First-principles data

r2SCAN gives ScPtAuCu [Pmmm] (+0.75% biaxial strain in the (001) plane) (remark: doubtful) a length of lattice vector a of 3.926 Å and a lattice parameter c of 4.100 Å.